{"formula": "one S atom on free-standing pristine monolayer h-BN", "xc": "transition-state theory on r2SCAN+rVV10", "remark": "not checked against measurements; bonds of the sheet break open; the atom probably desorbs more easily than it passes; rough, by a factor of ten or more; no tunnelling", "decadic logarithm of the rate coefficient in s⁻¹ for surmounting the through-sheet barrier from the landing site at 25 °C": -99.9, "log10 of the prefactor for crossing the barrier through the sheet in s⁻¹ (from where it lands, 25 °C)": 11.8, "decadic logarithm of the rate coefficient in s⁻¹ for surmounting the through-sheet barrier from the landing site at 400 °C": -37.6, "log10 of the prefactor for crossing the barrier through the sheet in s⁻¹ (from where it lands, 400 °C)": 11.9}
{"formula": "low-density amorphous InGaZnO4 (5.53 g/cm³)", "case": "O atom (bonded to 1 In and 2 Ga; to 1 In and 3 Ga without the defect; 3.57 Å from the defect) at interstitial H (charge -1; as H on metal; nearest metals In at 1.9 Å, In at 2.3 Å, Ga at 3.2 Å, In at 3.2 Å and In at 3.3 Å)", "xc": "r²SCAN", "remark": "not checked against measurements; a learned potential made the glass; usually not the lowest form at this charge; without the cell's charged background, about 0.2 eV higher per unit of positive charge; with the core hole its sign may differ", "initial-state ΔBE(O 1s) vs. the O mean in the defect-free film [eV]": 0.00, "O 1s BE shift (initial state only, same atom, defective minus pristine) [eV]": -0.14}
{"formula": "D022 Al3Hf", "sg": "I4/mmm", "case": "(001) top surface, current along [100], single crystal with fully diffuse surfaces, D022 structure", "xc": "r2SCAN + a Boltzmann size-effect model", "remark": "not checked against measurements; its bulk resistivity comes from a calculation that missed its lab check", "resistivity at 295 K for a film thickness of 5 nm [μΩ·cm]": 20.7, "resistivity at 295 K for a film thickness of 10 nm [μΩ·cm]": 15.2, "resistivity at 295 K for a film thickness of 20 nm [μΩ·cm]": 12.2}
{"formula": "breakdown of RhCl(PF3) already adsorbed on Al/Rh-terminated RhAl(110) into RhCl* and PF3*", "xc": "rev-vdW-DF2", "remark": "this method missed its lab check", "activation barrier relative to the adsorbed reactant [eV]": 0.82}
{"formula": "amorphous ternary oxide containing indium and zinc in a mole ratio of 1 to 1", "case": "Zn atom (neighbours O at 1.96, 1.97 and 1.98 Å; H at 1.76 Å; nearest metal Zn at 2.76 Å; 1.76 Å from the defect) at an O vacancy holding one H (charge +1; as H on metal; the missing O was bonded to 1 In and 3 Zn; nearest metals Zn at 1.7 Å, In at 2.2 Å, Zn at 2.4 Å, Zn at 2.5 Å and In at 3.3 Å)", "xc": "HSE06 ΔSCF on r2SCAN geometries", "remark": "not checked against measurements; a learned potential made the glass; without the cell's charged background, about 0.2 eV higher per unit of positive charge", "EB(Zn 2p) − ⟨EB(Zn 2p, defect-free film)⟩ [eV]": 0.12}
{"formula": "Al in place of one Si atom in the top plane of the Si-terminated IrSi(011) surface", "case": "axes b < a < c", "xc": "BEEF-vdW on rescaled rev-vdW-DF2 geometries", "remark": "the same calculation in rev-vdW-DF2 missed its lab check on pure metals", "ΔE_sub (Al from Al(s), Si to Si(s)) [eV]": 0.02, "energy change on moving the impurity to this site from an equivalent site 4.5 Å below the surface [eV]": -0.24}
{"formula": "the gas-phase reaction PF3 + H2O → PF2(OH) + HF", "xc": "ωB97M-V//PBE0-D3(BJ)", "remark": "not checked against measurements", "ΔH_rxn at 298 K [kJ mol⁻¹]": 18.8, "Gibbs free energy change of the reaction at 298 K and 1 bar [kJ mol⁻¹]": 19, "Gibbs free energy change of the reaction at 500 K and 1 bar [kJ mol⁻¹]": 18, "Gibbs free energy change of the reaction at 700 K and 1 bar [kJ mol⁻¹]": 18}
{"formula": "amorphous HfO2 on amorphous SiO2", "case": "Hf atom (bonded to 6 O at 1.94 to 2.19 Å; 0.2 Å into the amorphous HfO2 from the interface) in a stack", "xc": "PBEsol ΔSCF on HSE06 geometries", "remark": "atoms' shifts narrowly missed their lab check; one small model of the interface; the frozen core made Hf's shifts 21% too large in test molecules", "ΔEB(Hf 4f) referenced to the average line position inside the a-HfO2 layer [eV]": -0.09, "Hf 4f binding energy shift without final-state screening, measured from the average line inside the amorphous HfO2 [eV]": -0.38, "Hf 4f binding-energy shift due to final-state effects (reference: average line inside the amorphous HfO2 film) [eV]": 0.29}
{"formula": "two-atom system of uncharged Si and Zn in free space", "case": "head-on impact, CM-frame energies, lowest electronic state obtained", "xc": "scalar-relativistic LDA", "remark": "not checked against measurements", "apsis of the collision at 1 eV [Å]": 1.743, "apsis of the collision at 3 eV [Å]": 1.624, "apsis of the collision at 10 eV [Å]": 1.409, "apsis of the collision at 30 eV [Å]": 1.158, "apsis of the collision at 100 eV [Å]": 0.891, "apsis of the collision at 300 eV [Å]": 0.684}
{"formula": "rutile polymorph of TiO2", "case": "(100) film strained 50% of the way to the lattice of MoO2, space group Pnnm", "xc": "DD-PBE0 on r2SCAN+rVV10 geometries", "remark": "not checked against measurements", "calculated bandgap energy [eV]": 3.13}
{"formula": "tetragonal (P42/nmc) Hf0.5Zr0.5O2 with Ca on 3.12% of the cation sites and compensating vacancies on 1.56% of the O sites", "case": "clamped to the polar phase's (001) plane at -3% biaxial strain, in its own lowest orientation, one quasi-random Zr16Hf15CaO63 cell", "xc": "r2SCAN+rVV10", "remark": "this method missed its lab check", "mean static dielectric constant at fixed strain": 42.1, "out-of-plane static dielectric constant at fixed strain, with the fourfold axis along the film normal": 18.5, "minimum principal value of the static relative permittivity tensor at fixed strain": 18.5, "middle eigenvalue of the static dielectric tensor at fixed strain": 45.2, "largest principal static relative permittivity ε^S": 62.7}
{"formula": "SnO2 (P42/mnm) doped on the Sn site at an atomic ratio Ta/(Ta + Sn) = 2.08% (5.7×10²⁰ cm⁻³)", "case": "neutral dopants on a regular lattice, r2SCAN cell of the dopant-free crystal, SOC off", "xc": "LAK on r2SCAN geometries", "remark": "not checked against measurements", "Fermi energy measured from the bottom of the conduction band in the dopant-free host with as many added electrons and a uniform neutralizing background [eV]": 0.862}
{"formula": "W(110): N2H4* → 2 NH2*", "xc": "rev-vdW-DF2", "dTS(N–N) of the breaking bond [Å]": 1.78, "imaginary frequency of the transition state (magnitude, rigid slab) [cm⁻¹]": 575, "transition-state net Bader charge of the adsorbate [e]": -0.19, "ZPE correction to the forward barrier [eV]": -0.10}
{"formula": "amorphous Al2O3 surface with an OH density of 7.2 nm⁻²", "case": "reaction O-H* + WCl5 → O-WCl4* + HCl at a full inhibitor layer of acetylacetone (enol) (bound by Hacac + OH* → C5H7O2* + H2O; 3.6 per nm²), 1.11 nm² surface unit cell", "xc": "rev-vdW-DF2//r2SCAN+rVV10", "remark": "not checked against measurements; a surface atom is drawn up, over an unknown barrier; one patch of a glass that a learned potential made; the slab has a lower form", "reaction energy with the products still adsorbed, referenced to the separated reactants [eV]": -0.29, "ΔE_rxn (separated reactants → separated products) [eV]": -0.13}
{"formula": "m-HfO2 (011) slab in vacuum (P21/c, 3 cation layers)", "case": "bare surfaces", "xc": "r2SCAN+rVV10", "remark": "not checked against measurements", "avg. O bond length (O CN = 2, lower-E_vac side) [Å]": 1.98, "Bader charge averaged over O sites bound to 2 cations on the face of lower vacuum level [e]": -1.25, "avg. O bond length (O CN = 3, lower-E_vac side) [Å]": 2.16, "Bader charge averaged over O sites bound to 3 cations on the face of lower vacuum level [e]": -1.33}
{"formula": "the reaction CH3OH* + O* → CH3O* + OH* on Ru(0001)", "xc": "optB88-vdW//rev-vdW-DF2", "remark": "not checked against measurements", "energy of reaction with all species adsorbed separately [eV]": 0.05}
{"formula": "aqueous ligand substitution [SnF2(H2O)] + F⁻ → [SnF3]⁻ + H2O", "xc": "PBE0-D3(BJ)/SMD//B3LYP-D4 with 12 explicit outer waters", "remark": "the same calculation in ωB97M-V/SMD missed its lab check; the method's mean absolute error on like measurements is 2.2 log units", "log K for binding at 25 °C": 1.0}
{"formula": "SF6 adsorbate on a clean CoSi2(111) substrate ending in a Si/Co/Si trilayer", "case": "molecularly adsorbed at 0.91 per nm²", "xc": "r2SCAN+rVV10", "remark": "at best metastable, as a reacted form is lower in r2SCAN+rVV10", "total Bader charge summed over the adsorbate atoms, net of nuclear charge [e]": -0.04, "adsorption-induced work function change [eV]": -0.06}
{"formula": "vacant N site close to the coherent, pseudomorphic Al0.25Ga0.75N/GaN(0001) interface", "case": "GaN side of interface 2, the N-face (000-1) of GaN facing Al0.25Ga0.75N, 3.6 Å in, 4 Ga neighbours", "xc": "r²SCAN", "remark": "one site in one model; the same calculation in HSE06 missed its lab check", "effective correlation energy U for defect charge q = +2 [eV]": -0.05, "effective correlation energy U for defect charge q = +1 [eV]": 2.52, "effective correlation energy U for defect charge q = 0 [eV]": 0.16}
{"formula": "m-zirconia", "case": "H_{O} center, Wyckoff position 4e, coordinated by 3 Zr and 1 O at an average distance of 2.21 Å", "xc": "DD-RSH-CAM", "remark": "this method missed its lab check on levels", "ZPL energy for hole capture by the 0 charge state [eV]": 5.60, "relaxation energy for hole capture in charge state 0 [eV]": 0.96, "mean energy of the phonons coupled to hole capture by a centre of charge 0 [meV]": 71, "lower limit on the Huang–Rhys factor for hole capture by a center of charge 0": 13.5, "crossing-point barrier for nonradiative multiphonon hole capture by the center in charge state 0 [eV]": 5.63, "emission peak energy for radiative hole capture in charge state 0 [eV]": 4.64}
{"formula": "HfSi (hafnium monosilicide)", "sg": "Pnma, orthorhombic", "case": "0.2 at.% Si-rich", "xc": "r2SCAN + dilute-defect thermodynamics", "remark": "this method missed its lab check on diffusion in compounds", "total effective barrier to diffusion via V_Si in the a direction at 300 °C, formation and migration included [eV]": 7.57, "effective activation energy for diffusion along a via the Hf antisite-vacancy pair at 300 °C (formation + migration) [eV]": 14.87, "effective activation energy for Si interstitial-mediated diffusion along the a axis at 300 °C (formation + migration) [eV]": 4.25}
{"formula": "gas-phase abstraction Ru(PhEt)(chd) + H → Ru(cyclo[C(CH2CH2)CHCHCHCHCH])(chd) + H2", "case": "PhEt: ethylbenzene, chd: 1,3-cyclohexadiene", "xc": "PBE0-D3(BJ)//ωB97X-D3(BJ)", "remark": "the same calculation in ωB97M-V missed its lab check on transition metals' reaction enthalpies", "ΔrH(298 K) [kJ mol⁻¹]": -7.1}
{"formula": "interstitial H near the interface of amorphous SiO2 on amorphous InGaZnO4 (model 2)", "case": "0.8 Å into the amorphous InGaZnO4 from interface 2, bonded to 1 O at charge +1, bonded to 1 Ga + 1 In at charge -1, Fermi level at the VBM of amorphous InGaZnO4, against H2 molecules", "xc": "HISS", "remark": "one site in one model; its depth differs with its charge; not checked against measurements", "formation energy of the -1 charge state [eV]": 4.16}
{"formula": "B-niobium pentoxide", "case": "Cl_{O} center, 8f position, 2-fold Nb coordination at mean distance 1.94 Å, μi set to the elemental phases", "xc": "r2SCAN with HSE06 band edges", "remark": "not converged with the cell's size; not checked against measurements", "ΔHf (EF = E_VBM + Eg/2) [eV]": 1.62, "lowest-formation-energy charge state at midgap [e]": 1}
{"formula": "clean Ir(111) surface", "case": "Ta atom (bonded to 5 N, and to 2 Ir of the surface) of intact adsorbed Ta(NMe2)5, coverage = 0.98/nm2", "xc": "r2SCAN+rVV10", "remark": "partly dissociated, with a bond stretched by over 18%", "Ta-N bond length (min) [Å]": 2.06, "maximum Ta–N bond length [Å]": 2.45, "min. Ta-Ir bond length (to surface) [Å]": 2.71, "max. Ta-Ir bond length (adsorbate-substrate) [Å]": 2.86, "vertical position with respect to the top non-H surface atom prior to adsorption [Å]": 2.5}
{"formula": "the third transition state in the aqueous cleavage of the Si-N bond of Si(NH2)2(OH)-N(SiH3)2 (a cluster model of silicon nitride) by H3PO4", "case": "3 further explicit waters, etchant at 1 mol/L, associative path; at this point: Si-N breaks", "xc": "B3LYP-D4/C-PCM", "internuclear distance of the scissile Si–N bond to the leaving group [Å]": 2.485, "imaginary-mode frequency νi (magnitude) [cm⁻¹]": 131}
{"formula": "clean Mo(110) surface", "case": "surface Mo atom (bonded to 10 Mo, and to N and Si of the adsorbate; 0.1 Å above the adsorbate-free surface's top heavy atom) beside intact adsorbed SiH3(NiPr2), coverage = 0.89/nm2", "xc": "RPBE ΔSCF on r2SCAN+rVV10 geometries", "remark": "its lab check passed, but had no case like this; at best metastable, as a reacted form is lower", "EB(Mo 3d5/2) (EF = 0, calibrated to one experimental line) [eV]": 227.82, "molybdenum 3d5/2 core-electron binding energy shift (ΔCEBE) from the same level in the substrate [eV]": -0.08}
{"formula": "magnesium-doped wurtzite ZnO (50% of cation sites)", "case": "(0001) film, in-plane biaxial strain -1%, a single quasi-random Zn24Mg24O48 configuration, best (lowest) unconstrained path found for reversing P in 48 f.u.", "xc": "r2SCAN+rVV10", "remark": "not checked against measurements", "energy barrier to polarisation reversal, ΔEb [meV per formula unit]": 62.0}
{"formula": "amorphous 2:1:1 indium-gallium-zinc oxide", "case": "Ga atom (with a share of the trapped electrons; neighbours O at 1.82, 1.90 and 1.95 Å; nearest metal In at 2.71 Å; 1.67 Å from the defect) at an O vacancy (charge 0; the missing O was bonded to 1 In and 2 Ga; nearest metals In at 1.5 Å, Ga at 1.7 Å, Ga at 2.8 Å, Zn at 3.2 Å and Zn at 3.3 Å)", "xc": "r2SCAN ΔSCF", "remark": "not checked against measurements; a learned potential made the glass", "EB(Ga 2p) − ⟨EB(Ga 2p, defect-free film)⟩ [eV]": -0.32}
{"formula": "an O vacancy near the interface of amorphous Al2O3 on amorphous InGaZnO4", "case": "2.0 Å into the amorphous Al2O3 from interface 1, total charge +2, reaction: H in the O vacancy + H on a nearby anion → the vacancy + H2", "xc": "r²SCAN", "remark": "one path at one site in one model; only H's modes are counted; not checked against measurements", "vibrational zero-point term in the forward activation barrier for ¹H [eV]": -0.140, "zero-point energy of the transition state minus that of the reactant state, with deuterium [eV]": -0.099, "ZPVE correction to the reverse reaction barrier with H [eV]": -0.045, "zero-point vibrational energy correction to the reverse activation barrier, deuterium isotope [eV]": -0.032, "zero-point energy contribution to ΔE of reaction, with hydrogen [eV]": -0.095, "zero-point vibrational energy (ZPVE) correction to the energy of reaction, deuterium case [eV]": -0.067}
{"formula": "Al3Lu", "sg": "Pm-3m, cubic", "case": "randomly placed Lu atoms on Al sites, concentration 8% on the aluminum sublattice, 5.8 per 100 sites overall", "xc": "r2SCAN on PBEsol geometries", "density of states at the Fermi level [states/(eV atom)]": 0.40}
{"formula": "amorphous ternary oxide containing gallium and zinc in a mole ratio of 2 to 1", "case": "Zn atom (bonded to 4 O at 1.91 to 2.03 Å), quenched sample no. 1, free of defects", "xc": "LAK on r2SCAN geometries", "remark": "such values missed their lab check; a learned potential made the glass", "⁶⁷Zn quadrupole coupling constant (C_Q) [MHz]": -19.8}